Simulation summary

the gas-phase formation of Ta(NH$_2$NH)(CH$_3$O)$_4$ and CH$_3$OH from Ta(CH$_3$O)$_5$ and N$_2$H$_4$ by protonolysis was studied in transition-state theory with Eckart tunneling on r²SCAN-D4//ωB97X-D3(BJ) (remark: the same calculation in ωB97M-V missed its lab check on rates), where its log10 k at 100 °C (high-pressure limit, k in cm³ molecule⁻¹ s⁻¹) equals -15.8, its log10 k at 200 °C (high-pressure limit, k in cm³ molecule⁻¹ s⁻¹) equals -15.6, its log10 k at 300 °C (high-pressure limit, k in cm³ molecule⁻¹ s⁻¹) equals -15.5 and its log10 k at 400 °C (high-pressure limit, k in cm³ molecule⁻¹ s⁻¹) equals -15.3.
the gas-phase oxidative addition RhCl3 + Si2H6 → Rh(SiH3)2Cl3 was studied in transition-state theory with Eckart tunneling on ωB97M-V//ωB97X-D3(BJ) (remark: this method missed its lab check on rates; in ωB97M-V at 300 °C it's limited by collisions, so only an upper bound; a ground state's spin is unsure; one step's saddle wasn't found in DFT; needs a change of spin, so may be far slower; overstated, as the saddle lies below the reactants; may be far slower at low pressure; a path in another spin may be far faster), where its log₁₀ k$_∞$ at 100 °C (triplet PES, k$_∞$ in cm³ molec⁻¹ s⁻¹) equals -9.5, its log₁₀ k$_∞$ at 200 °C (triplet PES, k$_∞$ in cm³ molec⁻¹ s⁻¹) equals -9.4, its log₁₀ k$_∞$ at 300 °C (triplet PES, k$_∞$ in cm³ molec⁻¹ s⁻¹) equals -9.4 and its log₁₀ k$_∞$ at 400 °C (triplet PES, k$_∞$ in cm³ molec⁻¹ s⁻¹) equals -9.5.
Within transition-state theory with Eckart tunneling on ωB97M-V//ωB97X-D3(BJ), the gas-phase formation of Hf(PH$_2$)I$_3$ and HI from HfI$_4$ and PH$_3$ by protonolysis (remark: this method missed its lab check on rates) is found to have a log10 k at 100 °C (high-pressure limit, k in cm³ molecule⁻¹ s⁻¹) of -33.0, a log10 k at 200 °C (high-pressure limit, k in cm³ molecule⁻¹ s⁻¹) of -28.7, a log10 k at 300 °C (high-pressure limit, k in cm³ molecule⁻¹ s⁻¹) of -25.8 and a log10 k at 400 °C (high-pressure limit, k in cm³ molecule⁻¹ s⁻¹) of -23.8.
Within transition-state theory with Eckart tunneling on PBE0-D3(BJ)//ωB97X-D3(BJ), the gas-phase abstraction Ru(acac)3 + H → Ru(CH3C(O)CHC(CH2)O)(acac)2 + H2 (acac: acetylacetonate) (remark: not checked against measurements) is found to have a log10 k at 100 °C (high-pressure limit, k in cm³ molecule⁻¹ s⁻¹) of -12.6, a log10 k at 200 °C (high-pressure limit, k in cm³ molecule⁻¹ s⁻¹) of -12.3, a log10 k at 300 °C (high-pressure limit, k in cm³ molecule⁻¹ s⁻¹) of -12.0 and a log10 k at 400 °C (high-pressure limit, k in cm³ molecule⁻¹ s⁻¹) of -11.8.
Within transition-state theory with Eckart tunneling on PW6B95-D3(BJ)//ωB97X-D3(BJ), the abstraction Ga(CH$_3$)$_3$(g) + O(g) → Ga(CH$_2$)(CH$_3$)$_2$(g) + OH(g) (remark: in ωB97M-V at 300 °C it's limited by collisions, so only an upper bound; overstated, as the saddle lies below the reactants; the pair may be trapped as a complex) is found to have a log10 k at 100 °C (high-pressure limit, k in cm³ molecule⁻¹ s⁻¹) of -9.2, a log10 k at 200 °C (high-pressure limit, k in cm³ molecule⁻¹ s⁻¹) of -9.2, a log10 k at 300 °C (high-pressure limit, k in cm³ molecule⁻¹ s⁻¹) of -9.1 and a log10 k at 400 °C (high-pressure limit, k in cm³ molecule⁻¹ s⁻¹) of -9.1.
the gas-phase protolysis GaH2(CH3) + H2 → GaH3 + CH4 was studied in transition-state theory with Eckart tunneling on ωB97M-V//ωB97X-D3(BJ) (remark: this method missed its lab check on rates), where its log10 k at 100 °C (high-pressure limit, k in cm³ molecule⁻¹ s⁻¹) equals -30.4, its log10 k at 200 °C (high-pressure limit, k in cm³ molecule⁻¹ s⁻¹) equals -26.7, its log10 k at 300 °C (high-pressure limit, k in cm³ molecule⁻¹ s⁻¹) equals -24.2 and its log10 k at 400 °C (high-pressure limit, k in cm³ molecule⁻¹ s⁻¹) equals -22.5.
the gas-phase abstraction AlH(CH3)2 + CF3 → Al(CH3)2 + CHF3 was studied in transition-state theory with Eckart tunneling on CCSD(T)//ωB97X-D3(BJ) (remark: this method's rates of abstraction were about tenfold off measurements), where its log10 k at 100 °C (high-pressure limit, k in cm³ molecule⁻¹ s⁻¹) equals -15.8, its log10 k at 200 °C (high-pressure limit, k in cm³ molecule⁻¹ s⁻¹) equals -15.4, its log10 k at 300 °C (high-pressure limit, k in cm³ molecule⁻¹ s⁻¹) equals -15.2 and its log10 k at 400 °C (high-pressure limit, k in cm³ molecule⁻¹ s⁻¹) equals -14.9.
Within transition-state theory with Eckart tunneling on PW6B95-D3(BJ)//ωB97X-D3(BJ), vapor-phase GeH$_4$ addition to MoO$_2$Cl$_2$ producing Mo(GeH$_3$O)(OH)Cl$_2$ (remark: not checked against measurements; needs a change of spin, so may be far slower; may be far slower at low pressure; a path in another spin may be far faster) is found to have a log10 of the HPL rate coefficient (cm³ molecule⁻¹ s⁻¹) on the singlet PES at 100 °C of -35.7, a log10 of the HPL rate coefficient (cm³ molecule⁻¹ s⁻¹) on the singlet PES at 200 °C of -31.0, a log10 of the HPL rate coefficient (cm³ molecule⁻¹ s⁻¹) on the singlet PES at 300 °C of -27.9 and a log10 of the HPL rate coefficient (cm³ molecule⁻¹ s⁻¹) on the singlet PES at 400 °C of -25.7.